Simulation summary

At the RPA@r²SCAN level, rhombohedral Au (gold) in R3̄m, no. 166 shows an energy relative to the face-centred cubic (fcc) structure of 19.32 meV atom⁻¹.
At the DFT-PBEsol level, cubic Cu (copper) in Im3̄m, no. 229 (remark: doubtful) shows an energy relative to the face-centred cubic (fcc) structure of 35.07 meV atom⁻¹.
At the PET-OMat-S (machine-learned potential) level, tetragonal Pt (platinum) in I4/mmm, no. 139 shows an energy relative to the face-centred cubic (fcc) structure of 5.78 meV atom⁻¹.
At the TPSS level, hcp strontium (remark: doubtful: it includes the strain energy of another functional's geometry) shows an energy relative to the face-centred cubic (fcc) structure of -1.91 meV atom⁻¹.